We ran DFT-r2SCAN on hexagonal Co5Zn (P-62m, No. 189) and found that its colour CIELAB (L*) is 85, its colour CIELAB (a*) is 0.00, its colour CIELAB (b*) is 4 and its colour CIELAB (C*) is 4. We ran r²SCAN+rVV10 on monoclinic In4Sn3Bi2 (C2/m, No. 12) and found that its colour CIELAB (L*) is 92, its colour CIELAB (a*) is 0.00, its colour CIELAB (b*) is 0.00 and its colour CIELAB (C*) is 0.00. When TaRu (Cmmm) is calculated with DFT-r2SCAN, the colour CIELAB (L*) is 78, the colour CIELAB (a*) is 1, the colour CIELAB (b*) is -1 and the colour CIELAB (C*) is 2. When monoclinic TaPd2Se3 (P21/m, No. 11) is calculated with r²SCAN+rVV10, the colour CIELAB (L*) is 68, the colour CIELAB (a*) is 0.00, the colour CIELAB (b*) is -2 and the colour CIELAB (C*) is 2. When tetragonal Y4SbTe7 (P-4m2, No. 115) is calculated with r²SCAN+rVV10, the colour CIELAB (L*) is 61, the colour CIELAB (a*) is 3, the colour CIELAB (b*) is -11 and the colour CIELAB (C*) is 11. We ran DFT-r2SCAN on hexagonal RbAu5 (P6/mmm, No. 191) and found that its colour CIELAB (L*) is 77, its colour CIELAB (a*) is -5, its colour CIELAB (b*) is 5 and its colour CIELAB (C*) is 7. When monoclinic Sr3Mg2Al4 (C2/m, No. 12) is calculated with DFT-r2SCAN, the colour CIELAB (L*) is 80, the colour CIELAB (a*) is -2, the colour CIELAB (b*) is 3 and the colour CIELAB (C*) is 3. When cubic LaAg2Sn (Fm-3m, No. 225) is calculated with DFT-r2SCAN, the colour CIELAB (L*) is 79, the colour CIELAB (a*) is 3, the colour CIELAB (b*) is 6 and the colour CIELAB (C*) is 7. We ran DFT-r2SCAN on orthorhombic TiPt6Cu5 (Cmmm, No. 65) and found that its colour CIELAB (L*) is 83, its colour CIELAB (a*) is -1, its colour CIELAB (b*) is 0.00 and its colour CIELAB (C*) is 1. When tetragonal HfIrAuZn (I-4m2, No. 119) is calculated with DFT-r2SCAN, the colour CIELAB (L*) is 79, the colour CIELAB (a*) is -3, the colour CIELAB (b*) is 3 and the colour CIELAB (C*) is 5. When hexagonal EuYbSn (P63/mmc, No. 194) is calculated with DFT-r2SCAN, the colour CIELAB (L*) is 75, the colour CIELAB (a*) is -3, the colour CIELAB (b*) is 3 and the colour CIELAB (C*) is 4. We ran DFT-r2SCAN on tetragonal Pd15Cu4Ag (P4/mmm, No. 123) and found that its colour CIELAB (L*) is 85, its colour CIELAB (a*) is 1, its colour CIELAB (b*) is 2 and its colour CIELAB (C*) is 2. When orthorhombic ZrRhPdAu (Pmmm, No. 47) is calculated with DFT-r2SCAN, the colour CIELAB (L*) is 84, the colour CIELAB (a*) is -1, the colour CIELAB (b*) is -4 and the colour CIELAB (C*) is 4. We ran DFT-r2SCAN on hexagonal Ni2TiSi (P63/mmc, No. 194) and found that its colour CIELAB (L*) is 77, its colour CIELAB (a*) is -3, its colour CIELAB (b*) is -4 and its colour CIELAB (C*) is 5. When cubic Ta3SiN4 (Pm-3m, No. 221) is calculated with DFT-r2SCAN, the colour CIELAB (L*) is 87, the colour CIELAB (a*) is 1, the colour CIELAB (b*) is 6 and the colour CIELAB (C*) is 6. We ran DFT-r2SCAN on tetragonal Ca2Pt4Al3Si (P-4m2, No. 115) and found that its colour CIELAB (L*) is 83, its colour CIELAB (a*) is 2, its colour CIELAB (b*) is 8 and its colour CIELAB (C*) is 8.